Computed values

At the r²SCAN level, grain-boundary diffusion of Sn along the Σ11 (113)[1-10] symmetric tilt boundary of fcc Ir (remark: this method missed its lab check) shows a segregation energy relative to the most stable site in bulk Ir (negative = favourable) of -0.45 eV.